Simulation summary

Q: What does HSE06 give for a hydrogen interstitial defect in baddeleyite (ZrO2) (charge 0, spin 1/2, about C1 symmetry, nucleus: Zr with 7 O at 2.13 to 2.26 Å and 1 H at 2.36 Å, with the most spin) (remark: not checked against measurements; this charge is never the stable one)?
A: The quadrupole coupling eQVzz/h of ⁹¹Zr is -13.7 MHz and the field-gradient asymmetry η is 0.67.